Relaxed structures from a DFT study of Te on Os's site at the I2 stacking fault on (0001) in Os (P63/mmc)

They can include metastable forms and reference structures, such as a clean host or a free molecule. Learned potentials proposed many of the starting structures, and made any amorphous part.

A guest at one site (Os143Te), relaxed in r2SCAN:
144
Lattice="8.2144 -4.7426 0 0 9.4852 0 -1.3691 -0.7904 25.9871" pbc="T T T"
Os 6.846 -3.952 2.108
Os 2.738 -1.581 2.105
Os 5.477 -1.582 2.11
Os 1.369 0.79 2.122
Os 4.106 0.791 2.107
Os 6.844 0.79 2.112
Os 0 3.161 2.105
Os 2.738 3.161 2.107
Os 5.475 3.161 2.108
Os 1.369 5.534 2.11
Os 4.106 5.532 2.112
Os 0 7.905 2.108
Os 4.109 -2.371 4.267
Os 6.845 -2.37 4.275
Os -0.001 0 4.266
Os 2.74 0 4.268
Os 5.477 -0.001 4.266
Os 1.37 2.373 4.268
Os 4.108 2.372 4.276
Os 6.844 2.371 4.267
Os 0.001 4.744 4.267
Os 2.738 4.744 4.266
Os 5.475 4.741 4.267
Os 1.37 7.113 4.275
Os 6.844 -3.949 6.424
Os 2.739 -1.584 6.423
Os 5.485 -1.585 6.439
Os 1.37 0.791 6.434
Os 4.112 0.793 6.424
Os 6.847 0.791 6.432
Os -0.003 3.164 6.423
Os 2.743 3.164 6.424
Os 5.471 3.159 6.437
Os 1.37 5.543 6.439
Os 4.109 5.534 6.432
Os 0.002 7.901 6.424
Os -0.017 -0.01 8.541
Os 2.761 -0.011 8.54
Os 1.371 2.396 8.54
Os 4.109 -2.37 8.567
Os 6.861 -2.379 8.589
Os 5.478 0.001 8.565
Os 4.094 2.364 8.587
Os 6.847 2.373 8.566
Os 0.002 4.744 8.567
Os 2.74 4.744 8.565
Os 5.479 4.743 8.566
Os 1.37 7.132 8.589
Os 5.475 -1.582 10.735
Os 6.839 0.786 10.733
Os 5.473 3.16 10.736
Os 1.367 5.532 10.735
Os 4.101 5.53 10.733
Os 6.733 -3.968 10.759
Os 2.803 -1.668 10.759
Te 1.366 0.789 10.798
Os 4.213 0.775 10.76
Os -0.043 3.262 10.759
Os 2.777 3.262 10.76
Os -0.07 7.815 10.759
Os 5.506 -3.145 13.009
Os 4.088 -0.778 12.988
Os 6.848 -0.816 13.006
Os 5.453 1.594 13.006
Os 1.37 3.929 12.988
Os 4.107 3.926 13.006
Os 6.868 3.966 12.991
Os 0.029 6.341 13.009
Os 2.717 6.338 13.006
Os 1.371 -0.858 13.065
Os -0.057 1.617 13.065
Os 2.801 1.617 13.064
Os 4.104 -2.373 15.172
Os 6.838 -2.368 15.167
Os -0.004 -0.002 15.177
Os 2.739 -0.002 15.177
Os 5.474 0.001 15.173
Os 1.368 2.373 15.177
Os 4.111 2.374 15.168
Os 6.845 2.369 15.172
Os -0.003 4.74 15.172
Os 2.738 4.741 15.173
Os 5.475 4.744 15.172
Os 1.368 7.106 15.167
Os 5.474 -3.162 17.311
Os 1.368 -0.791 17.32
Os 4.107 -0.791 17.305
Os 6.843 -0.789 17.311
Os -0.001 1.58 17.32
Os 2.736 1.58 17.321
Os 5.477 1.58 17.31
Os 1.368 3.952 17.305
Os 4.107 3.953 17.31
Os 6.845 3.952 17.304
Os -0.001 6.321 17.311
Os 2.738 6.321 17.311
Os 4.108 -2.371 19.478
Os 6.844 -2.371 19.472
Os -0.002 -0.001 19.479
Os 2.74 -0.001 19.476
Os 5.476 0 19.48
Os 1.369 2.373 19.476
Os 4.109 2.372 19.471
Os 6.845 2.372 19.477
Os 0 4.743 19.478
Os 2.738 4.742 19.48
Os 5.477 4.742 19.477
Os 1.369 7.113 19.472
Os 5.477 -3.162 21.636
Os 1.37 -0.79 21.635
Os 4.108 -0.79 21.629
Os 6.846 -0.79 21.634
Os 0.001 1.581 21.635
Os 2.738 1.581 21.636
Os 5.476 1.581 21.633
Os 1.37 3.953 21.629
Os 4.107 3.952 21.633
Os 6.846 3.953 21.631
Os 0 6.324 21.636
Os 2.738 6.324 21.634
Os 4.107 -2.371 23.788
Os 6.844 -2.371 23.784
Os -0.001 0 23.79
Os 2.739 0 23.786
Os 5.475 0 23.79
Os 1.369 2.372 23.786
Os 4.107 2.371 23.784
Os 6.845 2.371 23.787
Os 0 4.743 23.788
Os 2.737 4.742 23.79
Os 5.475 4.743 23.787
Os 1.369 7.113 23.784
Os 5.477 -3.163 25.945
Os 1.369 -0.79 25.941
Os 4.107 -0.79 25.943
Os 6.845 -0.791 25.945
Os 0 1.58 25.941
Os 2.737 1.58 25.946
Os 5.477 1.581 25.944
Os 1.37 3.952 25.943
Os 4.107 3.952 25.944
Os 6.847 3.953 25.938
Os -0.001 6.324 25.945
Os 2.738 6.323 25.945

A guest at one site (Os143Te), relaxed in r2SCAN:
144
Lattice="8.2144 -4.7426 0 0 9.4852 0 -1.3691 -0.7904 25.9871" pbc="T T T"
Os 6.844 -3.952 2.109
Os 2.736 -1.58 2.114
Os 5.475 -1.581 2.104
Os 1.37 0.791 2.109
Os 4.107 0.792 2.103
Os 6.845 0.79 2.102
Os -0.001 3.159 2.114
Os 2.739 3.161 2.103
Os 5.478 3.163 2.116
Os 1.368 5.532 2.104
Os 4.107 5.533 2.102
Os -0.001 7.903 2.109
Os 4.104 -2.369 4.268
Os 6.846 -2.361 4.255
Os -0.001 0 4.281
Os 2.747 -0.005 4.256
Os 5.476 0 4.262
Os 1.369 2.381 4.256
Os 4.109 2.373 4.266
Os 6.837 2.365 4.257
Os 0 4.739 4.268
Os 2.738 4.742 4.262
Os 5.467 4.738 4.257
Os 1.378 7.109 4.255
Os 6.821 -3.938 6.385
Os 2.733 -1.578 6.433
Os 5.474 -1.577 6.426
Os 1.395 0.806 6.385
Os 4.112 0.792 6.426
Os 6.845 0.786 6.426
Os 0 3.156 6.433
Os 2.742 3.165 6.426
Os 5.484 3.166 6.434
Os 1.371 5.529 6.426
Os 4.103 5.535 6.426
Os 0 7.876 6.385
Os 4.111 -2.372 8.576
Os 6.834 -2.317 8.586
Te 0.001 0.001 8.634
Os 2.793 -0.016 8.587
Os 5.478 0.001 8.584
Os 6.806 2.334 8.587
Os 1.383 2.427 8.587
Os 4.105 2.37 8.574
Os 0.001 4.746 8.576
Os 2.74 4.744 8.584
Os 5.425 4.727 8.587
Os 1.41 7.077 8.586
Os 2.717 -1.577 10.746
Os -0.007 3.142 10.746
Os 5.484 3.166 10.746
Os 6.763 -3.907 10.838
Os 5.463 -1.596 10.755
Os 1.447 0.835 10.837
Os 4.098 0.809 10.755
Os 6.861 0.785 10.756
Os 2.749 3.144 10.755
Os 1.349 5.529 10.755
Os 4.11 5.549 10.756
Os -0.002 7.81 10.838
Os 5.475 -3.163 12.99
Os 1.355 -0.778 13.004
Os 4.13 -0.779 13.02
Os 6.833 -0.775 13.018
Os 0.004 1.562 13.004
Os 2.733 1.578 12.987
Os 5.48 1.563 13.019
Os 1.39 3.966 13.02
Os 4.093 3.964 13.019
Os 6.864 3.963 13.008
Os -0.002 6.323 12.99
Os 2.745 6.306 13.018
Os 4.1 -2.368 15.174
Os 6.84 -2.372 15.175
Os -0.001 -0.001 15.176
Os 2.739 0 15.174
Os 5.475 -0.001 15.168
Os 1.369 2.372 15.174
Os 4.111 2.373 15.176
Os 6.845 2.368 15.174
Os -0.001 4.735 15.174
Os 2.736 4.742 15.168
Os 5.474 4.744 15.174
Os 1.366 7.11 15.175
Os 5.475 -3.161 17.305
Os 1.37 -0.793 17.309
Os 4.106 -0.79 17.317
Os 6.844 -0.792 17.314
Os -0.002 1.582 17.309
Os 2.738 1.581 17.303
Os 5.476 1.58 17.312
Os 1.369 3.951 17.317
Os 4.107 3.952 17.312
Os 6.843 3.951 17.311
Os 0 6.322 17.305
Os 2.736 6.323 17.314
Os 4.107 -2.371 19.474
Os 6.846 -2.372 19.477
Os -0.001 0 19.472
Os 2.738 0.002 19.473
Os 5.477 0 19.466
Os 1.37 2.37 19.473
Os 4.109 2.372 19.477
Os 6.846 2.373 19.475
Os 0 4.742 19.474
Os 2.738 4.743 19.466
Os 5.478 4.743 19.475
Os 1.369 7.115 19.477
Os 5.477 -3.16 21.629
Os 1.37 -0.79 21.631
Os 4.108 -0.79 21.633
Os 6.846 -0.79 21.631
Os 0.001 1.582 21.631
Os 2.739 1.581 21.628
Os 5.477 1.581 21.631
Os 1.37 3.953 21.633
Os 4.107 3.953 21.631
Os 6.846 3.953 21.639
Os 0.001 6.323 21.629
Os 2.739 6.324 21.631
Os 4.107 -2.371 23.785
Os 6.845 -2.372 23.786
Os 0 0 23.779
Os 2.738 0.001 23.784
Os 5.477 0 23.781
Os 1.37 2.371 23.784
Os 4.108 2.372 23.787
Os 6.846 2.372 23.781
Os 0 4.742 23.785
Os 2.738 4.743 23.781
Os 5.477 4.743 23.781
Os 1.369 7.114 23.786
Os 5.478 -3.161 25.935
Os 1.368 -0.791 25.936
Os 4.107 -0.79 25.942
Os 6.846 -0.791 25.939
Os -0.001 1.58 25.936
Os 2.74 1.582 25.936
Os 5.476 1.583 25.936
Os 1.369 3.952 25.942
Os 4.109 3.951 25.936
Os 0.001 6.325 25.935
Os 2.738 6.324 25.939
Os 6.846 3.952 25.95

A guest at one site (Os143Te), relaxed in r2SCAN:
144
Lattice="8.2144 -4.7426 0 0 9.4852 0 -1.3691 -0.7904 25.9871" pbc="T T T"
Os 6.837 -3.947 2.098
Os 2.736 -1.591 2.097
Os 5.478 -1.582 2.105
Os 1.369 0.79 2.121
Os 4.115 0.795 2.096
Os 6.845 0.79 2.101
Os -0.01 3.165 2.097
Os 2.746 3.166 2.096
Os 5.474 3.16 2.103
Os 1.368 5.535 2.105
Os 4.107 5.532 2.101
Os 0 7.894 2.098
Os -0.032 -0.018 4.22
Os 2.769 -0.018 4.219
Os 1.369 2.407 4.219
Os 4.111 -2.371 4.26
Os 6.847 -2.372 4.268
Os 5.477 -0.004 4.26
Os 4.106 2.371 4.267
Os 6.84 2.372 4.259
Os 0.002 4.746 4.26
Os 2.735 4.745 4.26
Os 5.475 4.738 4.259
Os 1.37 7.116 4.268
Os 6.785 -3.938 6.442
Os 2.756 -1.641 6.443
Os 5.473 -1.579 6.444
Te 1.37 0.791 6.436
Os 4.168 0.805 6.442
Os 6.846 0.791 6.447
Os -0.043 3.208 6.443
Os 2.781 3.207 6.442
Os 5.48 3.164 6.446
Os 1.369 5.53 6.444
Os 4.108 5.533 6.447
Os -0.018 7.845 6.442
Os 4.114 -2.372 8.6
Os 6.851 -2.372 8.591
Os -0.028 -0.016 8.637
Os 2.767 -0.015 8.637
Os 5.481 -0.003 8.601
Os 1.371 2.404 8.637
Os 4.105 2.37 8.592
Os 6.842 2.371 8.601
Os 0.002 4.749 8.6
Os 2.738 4.748 8.601
Os 5.474 4.74 8.601
Os 1.371 7.119 8.591
Os 1.364 0.788 10.724
Os 6.831 -3.962 10.771
Os 2.747 -1.587 10.772
Os 5.471 -1.581 10.751
Os 4.117 0.778 10.771
Os 6.84 0.787 10.763
Os -0.001 3.172 10.772
Os 2.733 3.177 10.771
Os 5.475 3.161 10.755
Os 1.366 5.529 10.751
Os 4.102 5.53 10.763
Os -0.016 7.897 10.771
Os 5.485 -3.16 13.011
Os 1.372 -0.8 13.015
Os 4.108 -0.788 13.008
Os 6.853 -0.792 13.009
Os -0.007 1.588 13.015
Os 2.752 1.589 13.016
Os 5.473 1.582 13.007
Os 4.107 3.949 13.007
Os 1.372 3.952 13.008
Os 6.852 3.956 13.008
Os 0.006 6.33 13.011
Os 2.741 6.33 13.009
Os 4.106 -2.373 15.171
Os 6.844 -2.372 15.169
Os 0.001 0 15.169
Os 2.736 0 15.166
Os 5.477 -0.001 15.172
Os 1.368 2.369 15.166
Os 4.107 2.371 15.17
Os 6.844 2.369 15.171
Os -0.002 4.742 15.171
Os 2.738 4.743 15.172
Os 5.474 4.742 15.171
Os 1.368 7.113 15.169
Os 5.476 -3.163 17.307
Os 1.369 -0.79 17.307
Os 4.106 -0.79 17.305
Os 6.844 -0.79 17.306
Os 0 1.58 17.307
Os 2.736 1.58 17.307
Os 5.476 1.58 17.306
Os 1.369 3.951 17.305
Os 4.106 3.953 17.306
Os 6.846 3.953 17.305
Os -0.001 6.324 17.307
Os 2.738 6.322 17.306
Os 4.108 -2.371 19.471
Os 6.846 -2.371 19.47
Os 0 0 19.476
Os 2.739 0 19.47
Os 5.476 0 19.472
Os 1.37 2.372 19.47
Os 4.108 2.372 19.469
Os 6.846 2.372 19.47
Os 0.001 4.743 19.471
Os 2.738 4.742 19.472
Os 5.477 4.743 19.47
Os 1.37 7.114 19.47
Os 5.476 -3.161 21.628
Os 1.369 -0.79 21.627
Os 4.108 -0.791 21.628
Os 6.846 -0.79 21.628
Os 0 1.581 21.627
Os 2.739 1.581 21.628
Os 5.477 1.582 21.628
Os 1.369 3.953 21.628
Os 4.108 3.952 21.628
Os 6.847 3.953 21.627
Os 0 6.323 21.628
Os 2.739 6.324 21.628
Os 4.108 -2.372 23.779
Os 6.844 -2.372 23.776
Os 0 0 23.789
Os 2.737 0.001 23.776
Os 5.476 0 23.781
Os 1.37 2.37 23.776
Os 4.107 2.371 23.778
Os 6.846 2.372 23.777
Os 0 4.743 23.779
Os 2.738 4.743 23.781
Os 5.477 4.743 23.777
Os 1.368 7.114 23.776
Os 5.477 -3.162 25.942
Os 1.37 -0.791 25.938
Os 4.107 -0.791 25.936
Os 6.845 -0.79 25.936
Os 0 1.582 25.938
Os 2.737 1.58 25.942
Os 5.476 1.581 25.935
Os 1.369 3.952 25.936
Os 4.107 3.952 25.935
Os 6.845 3.952 25.938
Os 0 6.324 25.942
Os 2.739 6.323 25.936

A guest at one site (Os143Te), relaxed in r2SCAN:
144
Lattice="8.2144 -4.7426 0 0 9.4852 0 -1.3691 -0.7904 25.9871" pbc="T T T"
Os 6.785 -3.938 2.116
Os 2.754 -1.64 2.116
Os 5.471 -1.578 2.115
Te 1.368 0.79 2.119
Os 4.167 0.805 2.117
Os 6.845 0.79 2.116
Os -0.043 3.205 2.116
Os 2.781 3.206 2.117
Os 5.481 3.165 2.115
Os 1.369 5.527 2.115
Os 4.106 5.533 2.116
Os -0.018 7.845 2.116
Os 4.11 -2.372 4.292
Os 6.849 -2.373 4.282
Os -0.032 -0.018 4.336
Os 2.768 -0.017 4.335
Os 5.477 -0.003 4.292
Os 1.369 2.406 4.335
Os 4.104 2.369 4.282
Os 6.841 2.372 4.292
Os 0.001 4.745 4.292
Os 2.736 4.745 4.292
Os 5.475 4.739 4.292
Os 1.369 7.118 4.282
Os 1.369 0.791 6.441
Os 6.838 -3.946 6.464
Os 2.737 -1.59 6.465
Os 5.48 -1.583 6.453
Os 4.115 0.797 6.464
Os 6.846 0.791 6.459
Os -0.009 3.166 6.465
Os 2.748 3.165 6.464
Os 5.474 3.16 6.455
Os 1.369 5.537 6.453
Os 4.108 5.533 6.459
Os 0.002 7.895 6.464
Os 4.11 -2.371 8.596
Os 6.846 -2.371 8.59
Os 0 0 8.592
Os 2.74 0.001 8.594
Os 5.477 0 8.596
Os 1.37 2.372 8.594
Os 4.108 2.372 8.591
Os 6.846 2.372 8.596
Os 0.001 4.745 8.596
Os 2.739 4.743 8.596
Os 5.477 4.743 8.596
Os 1.37 7.114 8.59
Os 1.363 0.787 10.736
Os 6.845 -3.96 10.759
Os 2.738 -1.581 10.76
Os 5.469 -1.578 10.755
Os 4.106 0.783 10.759
Os 6.839 0.787 10.75
Os 0 3.162 10.76
Os 2.731 3.164 10.759
Os 5.476 3.162 10.757
Os 1.368 5.526 10.755
Os 4.101 5.53 10.75
Os -0.007 7.908 10.759
Os 5.485 -3.159 13.006
Os 1.377 -0.796 13.005
Os 4.108 -0.79 12.998
Os 6.852 -0.795 13.003
Os -0.001 1.59 13.005
Os 2.744 1.584 13.007
Os 5.475 1.588 13.002
Os 4.112 3.947 13.002
Os 1.37 3.953 12.998
Os 6.846 3.953 12.999
Os 0.007 6.329 13.006
Os 2.737 6.331 13.003
Os 4.107 -2.373 15.161
Os 6.845 -2.372 15.161
Os -0.001 -0.001 15.165
Os 2.737 0 15.162
Os 5.475 -0.001 15.163
Os 1.369 2.37 15.162
Os 4.106 2.37 15.161
Os 6.845 2.37 15.161
Os -0.001 4.743 15.161
Os 2.736 4.742 15.163
Os 5.475 4.743 15.161
Os 1.368 7.114 15.161
Os 5.476 -3.163 17.3
Os 1.368 -0.79 17.297
Os 4.107 -0.791 17.298
Os 6.844 -0.79 17.299
Os -0.001 1.579 17.297
Os 2.737 1.58 17.301
Os 5.476 1.58 17.298
Os 1.368 3.952 17.298
Os 4.107 3.953 17.298
Os 6.846 3.952 17.296
Os -0.001 6.324 17.3
Os 2.738 6.322 17.299
Os 4.109 -2.372 19.462
Os 6.845 -2.372 19.459
Os 0.001 0 19.477
Os 2.737 0.002 19.46
Os 5.477 0 19.466
Os 1.37 2.37 19.46
Os 4.107 2.371 19.46
Os 6.847 2.372 19.46
Os 0 4.744 19.462
Os 2.739 4.743 19.466
Os 5.478 4.744 19.46
Os 1.368 7.114 19.459
Os 5.477 -3.161 21.628
Os 1.371 -0.791 21.623
Os 4.108 -0.79 21.618
Os 6.846 -0.79 21.619
Os 0.001 1.582 21.623
Os 2.739 1.581 21.628
Os 5.476 1.581 21.619
Os 1.37 3.953 21.618
Os 4.107 3.952 21.619
Os 6.846 3.952 21.623
Os 0.001 6.324 21.628
Os 2.739 6.324 21.619
Os 4.11 -2.372 23.776
Os 6.836 -2.368 23.766
Os 0.001 0 23.789
Os 2.747 0.006 23.766
Os 5.477 0 23.774
Os 1.378 2.376 23.766
Os 4.105 2.37 23.775
Os 6.846 2.362 23.767
Os 0 4.745 23.776
Os 2.739 4.743 23.774
Os 5.468 4.748 23.767
Os 1.367 7.104 23.766
Os 5.48 -3.163 25.94
Os 1.4 -0.807 25.889
Os 4.109 -0.793 25.931
Os 6.847 -0.787 25.931
Os 0.001 1.616 25.889
Os 2.735 1.579 25.94
Os 5.473 1.581 25.931
Os 4.106 3.949 25.931
Os 6.816 3.935 25.89
Os 1.367 3.955 25.931
Os 0.001 6.327 25.94
Os 2.742 6.324 25.931

A guest at one site (Os143Te), relaxed in r2SCAN:
144
Lattice="8.2144 -4.7426 0 0 9.4852 0 -1.3691 -0.7904 25.9871" pbc="T T T"
Os 2.735 -1.581 2.122
Os 5.472 -1.583 2.132
Os 4.107 0.795 2.132
Os 6.847 0.787 2.132
Os -0.002 3.158 2.122
Os 2.742 3.159 2.132
Os 5.477 3.162 2.122
Os 1.365 5.53 2.132
Os 4.105 5.536 2.132
Os 6.812 -3.935 2.173
Os 1.399 0.808 2.171
Os -0.002 7.867 2.173
Os 4.104 -2.37 4.286
Os 6.846 -2.362 4.298
Os -0.001 -0.001 4.27
Os 2.746 -0.006 4.296
Os 5.475 -0.001 4.289
Os 1.368 2.381 4.296
Os 4.109 2.372 4.288
Os 6.835 2.366 4.297
Os -0.001 4.739 4.286
Os 2.737 4.742 4.289
Os 5.467 4.736 4.297
Os 1.378 7.11 4.298
Os 2.738 -1.58 6.449
Os 0 3.161 6.449
Os 5.477 3.162 6.448
Os 6.845 -3.951 6.454
Os 5.476 -1.579 6.455
Os 1.37 0.791 6.455
Os 4.109 0.79 6.455
Os 6.845 0.79 6.456
Os 2.739 3.163 6.455
Os 1.37 5.532 6.455
Os 4.107 5.533 6.456
Os 0 7.903 6.454
Os 4.107 -2.37 8.593
Os 6.847 -2.37 8.595
Os 0.001 0 8.583
Os 2.739 -0.001 8.594
Os 5.477 0 8.591
Os 1.369 2.372 8.594
Os 4.11 2.373 8.593
Os 6.845 2.373 8.594
Os 0.001 4.741 8.593
Os 2.739 4.743 8.591
Os 5.478 4.741 8.594
Os 1.371 7.115 8.595
Os 2.731 -1.584 10.747
Os 5.474 -1.585 10.748
Os 4.103 0.792 10.749
Os -0.006 3.157 10.747
Os 2.737 3.157 10.749
Os 5.469 3.158 10.748
Os 1.364 5.534 10.748
Os 6.839 -3.949 10.751
Os 1.368 0.79 10.754
Os 6.844 0.79 10.75
Os 4.107 5.532 10.75
Os 0 7.897 10.751
Os 5.477 -3.16 12.998
Os 1.371 -0.785 12.998
Os 4.113 -0.786 13.003
Os 6.847 -0.783 13.001
Os 0.005 1.58 12.998
Os 2.737 1.58 12.997
Os 5.482 1.579 13
Os 1.376 3.955 13.003
Os 4.109 3.958 13
Os 6.852 3.956 13.011
Os 0.002 6.323 12.998
Os 2.745 6.321 13.001
Os 4.106 -2.372 15.159
Os 6.845 -2.371 15.159
Os -0.001 -0.001 15.157
Os 2.737 0 15.159
Os 5.476 0 15.158
Os 1.368 2.371 15.159
Os 4.107 2.371 15.159
Os 6.845 2.371 15.156
Os -0.001 4.742 15.159
Os 2.737 4.742 15.158
Os 5.476 4.742 15.156
Os 1.369 7.113 15.159
Os 5.477 -3.161 17.291
Os 1.368 -0.791 17.291
Os 4.107 -0.791 17.296
Os 6.845 -0.792 17.294
Os -0.001 1.58 17.291
Os 2.739 1.581 17.293
Os 5.476 1.582 17.292
Os 1.369 3.952 17.296
Os 4.108 3.951 17.292
Os 6.845 3.952 17.306
Os 0.001 6.324 17.291
Os 2.737 6.324 17.294
Os 4.107 -2.371 19.46
Os 6.846 -2.373 19.467
Os 0.002 0.001 19.463
Os 2.739 0.001 19.459
Os 5.478 0.001 19.459
Os 1.371 2.371 19.459
Os 4.11 2.373 19.468
Os 6.846 2.37 19.462
Os 0 4.743 19.46
Os 2.739 4.743 19.459
Os 5.475 4.744 19.462
Os 1.368 7.115 19.467
Os 5.478 -3.151 21.612
Os 1.379 -0.795 21.612
Os 4.108 -0.79 21.615
Os 6.846 -0.793 21.621
Os 0 1.592 21.612
Os 2.741 1.582 21.621
Os 5.468 1.576 21.612
Os 4.099 3.947 21.612
Os 1.37 3.953 21.615
Os 6.846 3.953 21.634
Os 0.01 6.32 21.612
Os 2.736 6.325 21.621
Os 0.029 0.017 23.731
Os 6.845 2.339 23.731
Os 5.448 4.758 23.731
Os 4.103 -2.37 23.77
Os 6.845 -2.375 23.779
Os 2.741 0.003 23.769
Os 5.477 -0.004 23.769
Os 1.373 2.372 23.769
Os 4.11 2.373 23.779
Os -0.001 4.739 23.77
Os 2.736 4.745 23.769
Os 1.366 7.115 23.779
Os 5.459 -3.102 25.946
Os 1.43 -0.805 25.946
Os 4.107 -0.79 25.948
Os 6.845 -0.785 25.947
Os 5.433 1.535 25.946
Os 0.018 1.641 25.946
Os 2.733 1.578 25.946
Os 4.046 3.937 25.946
Os 1.369 3.952 25.948
Os 0.043 6.279 25.946
Os 2.743 6.32 25.947
Te 6.845 3.952 25.956
